DFT results

crystal & space group & system & method & remark & result \\
\hline
surface decomposition of Mo(CH$_2$CHCHCH$_2$)* to Mo* + CH$_2$CHCHCH$_2$* over Mo(110) & - & - & harmonic transition-state theory on rev-vdW-DF2 & this method missed its lab check on barriers & log10(k$_1$/s⁻¹), forward step, T = 200 °C 5.9; log10(k$_1$/s⁻¹), forward step, T = 300 °C 7.2; log10(k$_1$/s⁻¹), forward step, T = 400 °C 8.2; log10 of the backward rate constant in site⁻¹ s⁻¹ at 300 °C and unit coverages 7.2 \\
α-cristobalite SiO$_2$(101) with a single-silanol surface concentration of 4.9 × 10¹⁴ cm⁻² & - & reaction O-H* + SiH2I2 → O-SiHI2* + H2 (first ligand exchange), 1.63 nm² surface cell & HSE06-D3(BJ)//r2SCAN+rVV10 & r2SCAN+rVV10 missed its lab check on barriers & intrinsic activation energy (adsorbed state to transition state) 1.54 eV; transition-state energy relative to the separated reactants 0.81 eV; ΔE‡_rev (adsorbed products → TS) 2.20 eV; maximum rise in energy from any state to a later one on the full reaction and desorption profile 1.54 eV \\
low-density a-InGaZnO$_4$ (ρ = 4.75 g/cm³) & - & O atom (bonded to 3 In; 2.03 Å from the defect) at interstitial H (charge +1; as a hydroxyl; nearest metals Ga at 2.5 Å, In at 2.8 Å, In at 2.9 Å, In at 3.0 Å and In at 3.0 Å) & r2SCAN meta-GGA & such values missed their lab check; a learned potential made the glass; includes a lasting rearrangement of the glass & electric quadrupole coupling constant C_Q of the O-17 nucleus 3.69 MHz; electric field gradient asymmetry parameter 0.68 \\
polar orthorhombic HfO$_2$ & Pca2$_1$, no. 29 & complex formed by hafnium-site silicon and an oxygen vacancy defect (Si$_\text{Hf}$–Vac$_\text{O}$), charge-state-specific ground-state geometry & r2SCAN meta-GGA & not checked against measurements & relaxation volume at charge +2, Fermi level at the top of the valence band -2.5 Å3; trace of the relaxation volume tensor for q = +2, E$_F$ at the CBM 1.1 Å3; rate of change of the formation energy with equibiaxial tensile strain in (001), charge +2, Fermi level at the top of the valence band 46 meV/%; slope of defect formation energy vs. tensile strain, uniaxial stress along [100], charge +2, Fermi level at the valence band edge -33 meV/% \\
bare Ru(0001) & - & reaction Ru(chd)(CO)3 → C9H7O3Ru* + H* (by C-H scission; Ru(chd)(CO)3 = tricarbonyl(1,3-cyclohexadiene)ruthenium) at a full inhibitor layer of trimethoxy(propyl)silane (bound by Si(nPr)(OMe)3 → SiC6H15O3* + ½ H2; 1.9 per nm²), 1.57 nm² cell & optB88-vdW//r2SCAN+rVV10 & not checked against measurements; an unconfirmed saddle; the inhibitors move aside, over an unknown barrier & transition-state energy relative to the separated reactants 0.89 eV; barrier height measured from the adsorbed state 1.72 eV; inhibitor-induced shift in transition-state energy (inhibited minus uninhibited surface, each at its best site) 3.02 eV \\
beta-SiC & - & carbon-site molybdenum (Mo$_\text{C}$), charge state +2, Mo relaxed off-center & r2SCAN meta-GGA & - & off-centre shift of molybdenum relative to the lattice site 0.94 Å \\
gaseous Ni(CH2CHCH2)Cp & - & - & ωB97X-D3(BJ) & - & electric dipole moment 0.98 D \\
Si(110):H (1 H per top Si) & - & etch step (*Si)(*SiH)2SiH + F2(g) → (*SiH)2SiHF + *SiF (F2 breaking the Si-Si back bond), 1.25 nm² supercell & r2SCAN+rVV10 & - & ZPE correction to ΔE$_{rxn}$ (product relative to separated reactants) 0.08 eV \\
a-InGaZnO (In:Ga:Zn = 1:2:1) & - & O atom (bonded to 3 Ga at 1.87 to 1.96 Å), quenched sample no. 1, free of defects & HSE06 on r2SCAN geometries & such values missed their lab check; a learned potential made the glass & electric quadrupole coupling constant C_Q of the O-17 nucleus 4.48 MHz \\
antipolar orthorhombic Pbca Hf$_{0.5}$Zr$_{0.5}$O$_2$ with a silicon cation fraction of 6.25% & - & film constrained in plane to the (001) net of the polar phase, biaxially strained by +3%, own lowest-energy orientation, alloy modeled by one Hf$_{15}$Zr$_{15}$Si$_2$O$_{64}$ SQS & DFT (PBEsol) & not checked against measurements & energy with respect to the monoclinic-phase film 128.9 meV per formula unit \\
gas-phase dissociative ionization e⁻ + InCl(OMe) → In(OMe) + Cl⁺ + 2 e⁻ & - & - & CCSD(T)//ωB97X-D3(BJ) & not checked against measurements & thermodynamic threshold energy at 0 K 14.82 eV \\
amorphous Al$_2$O$_3$ surface bearing 7.2 OH groups per nm² & - & reaction O-H* + MoO2Cl2 → O-MoO2Cl* + HCl at a full inhibitor layer of (diethylamino)trimethylsilane (bound by SiMe3(NEt2) + H* → SiC3H9* + C4H11N; 2.7 per nm²), 1.11 nm² surface unit cell & HSE06-D3(BJ)//r2SCAN+rVV10 & not checked against measurements; one patch of a glass that a learned potential made; the slab has a lower form & transition-state energy relative to the separated reactants 0.00 eV; barrier height measured from the adsorbed state 0.67 eV; reaction energy before product desorption, relative to the separated reactants -0.58 eV; ΔE, separated reactants → separated products -0.34 eV \\
gas-phase reaction Pt(PF3)4 → Pt(PF3)3 + PF3 & - & - & ωB97M(2)//PBE0-D3(BJ) & not checked against measurements & 298 K enthalpy of reaction 123.6 kJ mol⁻¹ \\
w-CoO(0001) with a bridging OH density of 5.7 × 10¹⁴ cm⁻² (Co native oxide model) & - & reaction Ru(tmm)(CO)3 → Ru(tmm)(CO)2* + CO (Ru(tmm)(CO)3 = tricarbonyl(trimethylenemethane)ruthenium) at a full inhibitor layer of acetylacetone (enol) (bound by Hacac + OH* → C5H7O2* + H2O; 2.8 per nm²), cell footprint 1.40 nm², gas pressure set to 10 Pa & transition-state theory on HSE06-D3(BJ)//r2SCAN+rVV10 & not checked against measurements; a higher saddle may lie on the way; with estimated vibrations & decadic logarithm of the rate coefficient in s⁻¹ for reaction out of the adsorbed state at 250 °C -13.9 \\
dimer-reconstructed (100) face of Si$_{0.5}$Ge$_{0.5}$ with OH bound to each dimer's silicon atom and H to its germanium partner, alternating sides along the row & - & etch step (*Ge)(*GeH)(*Si)Si(OH) + HF(g) + HF(g) → (*Ge)(*Si)SiF(OH) + *GeH2 + HF(g) (HF breaking the Si-Ge dimer bond, with a second HF as the proton's relay), Si site with initial bond lengths Si–O 1.66 Å, Si–Si 2.36 Å, Si–Ge 2.40 and 2.46 Å, cleavage of the 2.46 Å bond, 1.22 nm² surface cell & r2SCAN+rVV10 & this method missed its lab check on barriers; one random arrangement of the alloy & barrier height ΔE‡ above the adsorbed pre-reaction complex 1.31 eV; transition-state energy relative to the separated reactants 0.08 eV; ΔE‡_rev (adsorbed products → TS) 2.07 eV \\
Si dangling bond (backed by three O) with B in place of the Si near the interface of SiO2 on Si(110) & - & at a depth of 4.3 Å in amorphous SiO$_2$ from interface 2 & HISS & one site in one model; shallow levels aren't counted & stable charge q for E$_V$ ≤ E$_F$ ≤ E$_C$ of Si 0.00 e \\